{"formula": "ordered In0.25Al0.75P", "sg": "P-43m", "case": "Sn dopant on a P site, alloy with an ordered atomic arrangement", "xc": "hybrid DFT (HSE06)", "remark": "not checked against measurements", "emission width at 300 K (electron capture at charge 0) [eV]": 0.33}
{"formula": "ordered Mg0.125Zn0.875Se", "sg": "F-43m", "case": "Ge dopant on a Se site, ordered alloy, 16e site, 4 Zn neighbours at a mean 2.47 Å", "xc": "hybrid DFT (HSE06)", "emission width at 300 K (hole capture at charge -1) [eV]": 0.36}